Simulation summary

Within r2SCAN meta-GGA, Sc5Zr5Sb6 (Amm2, no. 38) is found to have an electrons per atom (filled shells, Sb 5p) of 3.7 and a band centre from the Fermi level (filled shells, Sb 5p) of -3.62 eV.
Within r2SCAN meta-GGA, Ti2RhIrAs2 (Pm, no. 6) is found to have an electrons per atom (filled shells, Ti 3d) of 2.8, a band centre from the valence band top (filled shells, Ti 3d) of -1.93 eV, an electrons per atom (filled shells, Rh 4d) of 8.3, a band centre from the valence band top (filled shells, Rh 4d) of -3.08 eV, an electrons per atom (filled shells, Ir 5d) of 8.0 and a band centre from the valence band top (filled shells, Ir 5d) of -3.24 eV.
Within r2SCAN meta-GGA, WIr3Ga2 (P4/mmm, no. 123) is found to have an electrons per atom (filled shells, W 5d) of 4.8, a band centre from the Fermi level (filled shells, W 5d) of -3.51 eV, an electrons per atom (filled shells, Ir 5d) of 8.0, a band centre from the Fermi level (filled shells, Ir 5d) of -3.53 eV, an electrons per atom (filled shells, Ga 4s) of 1.0 and a band centre from the Fermi level (filled shells, Ga 4s) of -8.47 eV.
Within r²SCAN+rVV10, GdInCl6 (C2) is found to have an electrons per atom (filled shells, Cl 3p) of 5.4 and a band centre from the valence band top (filled shells, Cl 3p) of -1.21 eV.
Within r2SCAN meta-GGA, HfNb5 (Cmmm, no. 65) is found to have an electrons per atom (filled shells, Hf 5d) of 3.0, a band centre from the Fermi level (filled shells, Hf 5d) of -1.63 eV, an electrons per atom (filled shells, Nb 4d) of 4.3 and a band centre from the Fermi level (filled shells, Nb 4d) of -1.60 eV.
Ni4AgZn5 (P4/mmm) was studied in r2SCAN meta-GGA, where its electrons per atom (filled shells, Ni 3d) equals 9.1, its band centre from the Fermi level (filled shells, Ni 3d) equals -1.85 eV, its electrons per atom (filled shells, Ag 4d) equals 9.9, its band centre from the Fermi level (filled shells, Ag 4d) equals -5.44 eV, its electrons per atom (filled shells, Zn 3d) equals 10 and its band centre from the Fermi level (filled shells, Zn 3d) equals -7.54 eV.
Ti5Pt4Ga (P4/mmm, no. 123) was studied in r2SCAN meta-GGA, where its electrons per atom (filled shells, Ga 4p) equals 2.5 and its band centre from the Fermi level (filled shells, Ga 4p) equals -3.31 eV.
Within r2SCAN meta-GGA, K2MoO4 (C2/m) is found to have an electrons per atom (filled shells, K 3p) of 6.0, a band centre from the valence band top (filled shells, K 3p) of -10.99 eV, an electrons per atom (filled shells, Mo 4d) of 3.5, a band centre from the valence band top (filled shells, Mo 4d) of -3.14 eV, an electrons per atom (filled shells, O 2p) of 4.9 and a band centre from the valence band top (filled shells, O 2p) of -1.43 eV.
LiAcNbN3 (C2/c, no. 15) was studied in r2SCAN meta-GGA, where its electrons per atom (filled shells, N 2p) equals 4.1 and its band centre from the valence band top (filled shells, N 2p) equals -2.25 eV.
Within r2SCAN meta-GGA, ZrNiIrIn (F-43m, no. 216) is found to have an electrons per atom (filled shells, Zr 4d) of 3.1, a band centre from the Fermi level (filled shells, Zr 4d) of -3.03 eV, an electrons per atom (filled shells, Ni 3d) of 8.8, a band centre from the Fermi level (filled shells, Ni 3d) of -2.33 eV, an electrons per atom (filled shells, Ir 5d) of 8.0 and a band centre from the Fermi level (filled shells, Ir 5d) of -3.08 eV.
LaAu2Al4 (Pnma, no. 62) was studied in r2SCAN meta-GGA, where its electrons per atom (filled shells, Al 3p) equals 2.1 and its band centre from the Fermi level (filled shells, Al 3p) equals -3.49 eV.
C4H2Cl2N4O2 (C2/c, no. 15) was studied in r²SCAN+rVV10, where its electrons per atom (filled shells, C 2p) equals 2.2, its band centre from the valence band top (filled shells, C 2p) equals -5.82 eV, its electrons per atom (filled shells, H 1s) equals 0.5, its band centre from the valence band top (filled shells, H 1s) equals -7.47 eV, its electrons per atom (filled shells, O 2p) equals 4.4 and its band centre from the valence band top (filled shells, O 2p) equals -3.27 eV.